First-principles data

compound	symmetry	case	method	result	lab value
hexagonal Hf$_{6}$CoGa$_{2}$	No. 189	no spin	r²SCAN	calculated density 12.28 g/cm3; E$_{coh}$ 5.79 eV atom⁻¹; N(E$_{F}$) 1.107 per eV per atom	-
orthorhombic CaPb$_{3}$Se$_{4}$	No. 65	-	r²SCAN	calculated density 7.05 g/cm3; decomposition energy (negative if stable) 14 meV per atom; E$_{coh}$ 3.65 eV atom⁻¹	-
monoclinic Al$_{2}$Ge$_{2}$O$_{7}$	No. 14	-	r2SCAN+rVV10	calculated density 4.17 g/cm3; decomposition energy (negative if stable) 101 meV per atom; E$_{coh}$ 5.68 eV atom⁻¹	-
tetragonal SrCoSi	No. 129	-	r2SCAN+rVV10	calculated density 4.30 g/cm3; decomposition energy (negative if stable) -4 meV per atom; E$_{coh}$ 4.34 eV atom⁻¹; N(E$_{F}$) 0.47 per eV per atom	-
orthorhombic Zn$_{2}$GaO$_{2}$N	No. 36	-	r²SCAN	calculated density 5.85 g/cm3; decomposition energy (negative if stable) 6 meV per atom; E$_{coh}$ 4.02 eV atom⁻¹	-
tetragonal Hf$_{2}$Sb$_{3}$Te	No. 99	-	r2SCAN+rVV10	calculated density 9.69 g/cm3; decomposition energy (negative if stable) 118 meV per atom; E$_{coh}$ 4.55 eV atom⁻¹; N(E$_{F}$) 0.21 per eV per atom	-
triclinic La$_{27}$Pt$_{17}$Sn	No. 1	-	r²SCAN	calculated density 9.36 g/cm3; decomposition energy (negative if stable) 28 meV per atom; E$_{coh}$ 5.60 eV atom⁻¹; N(E$_{F}$) 0.95 per eV per atom	-
Rb₃GdBr₆	C2/c, monoclinic	-	r²SCAN	calculated density 3.88 g/cm3; decomposition energy (negative if stable) -9 meV per atom; E$_{coh}$ 3.52 eV atom⁻¹	-
tetragonal NaZnP	No. 129	-	r²SCAN	calculated density 3.56 g/cm3; decomposition energy (negative if stable) 21 meV per atom; E$_{coh}$ 2.51 eV atom⁻¹	-
Na2Sn(OH)6	R-3	-	r2SCAN+rVV10	calculated density 3.19 g/cm3; decomposition energy (negative if stable) 8 meV per atom; E$_{coh}$ 3.91 eV atom⁻¹	density 3 g/cm³ (hexagonal, single crystal)
monoclinic NaAu$_{9}$Zn$_{3}$	No. 12	-	r²SCAN	calculated density 14.37 g/cm3; decomposition energy (negative if stable) 12 meV per atom; E$_{coh}$ 3.00 eV atom⁻¹; N(E$_{F}$) 0.26 per eV per atom	-
monoclinic Ru$_{11}$IrO$_{48}$	No. 5	-	r2SCAN+rVV10	calculated density 3.99 g/cm3; decomposition energy (negative if stable) 113 meV per atom; E$_{coh}$ 4.28 eV atom⁻¹	-
monoclinic CsNdW$_{2}$O$_{8}$	No. 15	-	r²SCAN	calculated density 7.45 g/cm3; decomposition energy (negative if stable) -22 meV per atom	-
tetragonal Hf$_{3}$Ge	No. 86	-	revTPSS	calculated density 12.79 g/cm3; N(E$_{F}$) 0.85 per eV per atom	-
cubic Sr$_{3}$CaO$_{4}$	No. 221	-	r²SCAN	calculated density 4.64 g/cm3; decomposition energy (negative if stable) 37 meV per atom; E$_{coh}$ 5.35 eV atom⁻¹	-
monoclinic MgAg$_{6}$Al$_{3}$	No. 11	-	r²SCAN	calculated density 7.50 g/cm3; decomposition energy (negative if stable) 28 meV per atom; E$_{coh}$ 3.04 eV atom⁻¹; N(E$_{F}$) 0.22 per eV per atom	-
tetragonal FeCoGa$_{4}$	No. 139	-	r²SCAN	calculated density 7.22 g/cm3; decomposition energy (negative if stable) -9 meV per atom; E$_{coh}$ 3.63 eV atom⁻¹; N(E$_{F}$) 0.34 per eV per atom	-
orthorhombic TiSe$_{5}$	No. 63	-	r2SCAN+rVV10	calculated density 5.02 g/cm3; decomposition energy (negative if stable) 5 meV per atom; E$_{coh}$ 3.71 eV atom⁻¹; N(E$_{F}$) 0.01 per eV per atom	-
tetragonal FeCo$_{4}$Ni$_{4}$	No. 139	-	r²SCAN	calculated density 9.01 g/cm3; decomposition energy (negative if stable) 45 meV per atom; E$_{coh}$ 4.71 eV atom⁻¹; N(E$_{F}$) 0.66 per eV per atom	-
DyCu₄Ga₈	I4/mmm, tetragonal	-	r²SCAN	calculated density 8.19 g/cm3; decomposition energy (negative if stable) 55 meV per atom; N(E$_{F}$) 0.28 per eV per atom	-
rhombohedral K$_{2}$Sr(SeO$_{4}$)$_{2}$	No. 166	-	r2SCAN+rVV10	calculated density 3.91 g/cm3; decomposition energy (negative if stable) -20 meV per atom; E$_{coh}$ 4.22 eV atom⁻¹	-
orthorhombic CaZn$_{2}$	No. 74	-	r²SCAN	calculated density 4.59 g/cm3; decomposition energy (negative if stable) -35 meV per atom; E$_{coh}$ 1.99 eV atom⁻¹; N(E$_{F}$) 0.47 per eV per atom	-
hexagonal Sc$_{2}$S	No. 194	-	r²SCAN	calculated density 3.26 g/cm3; decomposition energy (negative if stable) 70 meV per atom; E$_{coh}$ 5.02 eV atom⁻¹; N(E$_{F}$) 0.67 per eV per atom	-
tetragonal KGdSe$_{4}$	No. 125	-	r²SCAN	calculated density 5.17 g/cm3; decomposition energy (negative if stable) 4 meV per atom; E$_{coh}$ 3.84 eV atom⁻¹	-